Calculations on Be on Ga's site next to Zn on Ga's site in beta-Ga2O3 (C2/m) (charge -1, at a 4-fold site of Ga and a 6-fold site of Ga, C1 symmetry) with HSE06 at r2SCAN's lattice yield an average distance between the defect Be atom and 2 neighboring O atoms of 1.623 Å.